{"formula": "AlCu", "sg": "R-3m", "xc": "PBEsol", "elastic Debye temperature [K]": 400.4}
{"formula": "delafossite CuAlO2", "sg": "R-3m", "xc": "PET-OMAD-S (machine-learned potential)", "elastic Debye temperature [K]": 599.1}
{"formula": "ZrMoSi2", "sg": "R-3m, No. 166", "xc": "PBEsol", "elastic Debye temperature [K]": 352.2}
{"formula": "Ir2CuAl", "sg": "P4/mmm, No. 123", "xc": "PBEsol", "elastic Debye temperature [K]": 376.9}